Simulation summary

[r²SCAN on r²SCAN+rVV10 geometries] unfunctionalized (10-10) face of ZnO in the wurtzite structure, surface Zn atom (bonded to H and 3 O; 0.1 Å above the adsorbate-free surface's top heavy atom) beside reacted Si2H6 (split into H4Si2 (on O and Zn) and 2 × H (on Zn)), adsorption density 0.75 nm⁻² (remark: other products may be lower): net Bader charge of the zinc atom in the ground state = 1.15 e, Bader charge of Zn with the core hole (hole charge included) = 1.69 e